Q: What does isotropic Eliashberg theory in PBEsol give for rhombohedral Ra2Pt in R-3m, rhombohedral?
A: The superconducting critical temperature Tc from the isotropic Eliashberg equations is 0.0 K.

Task: estimate the isotropic Eliashberg theory in PBEsol result for trigonal LiCoTe2 in P-3m1, trigonal.
Answer: superconducting critical temperature Tc from the isotropic Eliashberg equations 0.0 K

Task: estimate the isotropic Eliashberg theory in PBEsol result for NiGa in P6/mmm.
Answer: superconducting critical temperature Tc from the isotropic Eliashberg equations 0.0 K

Q: What does isotropic Eliashberg theory in PBEsol give for orthorhombic NbMoCo in Fmmm, orthorhombic?
A: The superconducting critical temperature Tc from the isotropic Eliashberg equations is 5.0 K.

Task: estimate the isotropic Eliashberg theory in PBEsol result for trigonal Hf2O in P-3m1, trigonal.
Answer: superconducting critical temperature Tc from the isotropic Eliashberg equations 0.0 K

Q: What does isotropic Eliashberg theory in PBEsol give for hexagonal Ti2AsSe in P-6m2, hexagonal?
A: The superconducting critical temperature Tc from the isotropic Eliashberg equations is 0.0 K.

Task: estimate the isotropic Eliashberg theory in PBEsol result for tetragonal LuHf2Nb3In2 in P4/mmm, tetragonal.
Answer: superconducting critical temperature Tc from the isotropic Eliashberg equations 4.1 K

Q: What does isotropic Eliashberg theory in PBEsol give for trigonal Ca2GaSi3 in P3m1, trigonal?
A: The superconducting critical temperature Tc from the isotropic Eliashberg equations is 7.5 K.